First-principles data

We ran rev-vdW-DF2 on NH<sub>3</sub>(ads) on Rh(211) with an initial EtCp coverage of 1.7 per nm² (simulation cell of 1.78 nm² in the surface plane) and found that its d(N_ads–Rh_surf), shortest is 2.15 Å and its maximum N–H bond distance in the adsorbate is 1.03 Å.